Calculations on oxygen substituted for nitrogen at the (10-12) twin boundary in WC-structured TaN (one segregated atom for every 0.69 nm² of boundary) with r²SCAN (remark: not checked against measurements) yield a minimum segregation energy over all sites, relative to a substitutional site in bulk TaN (negative if bound) of -1.27 eV.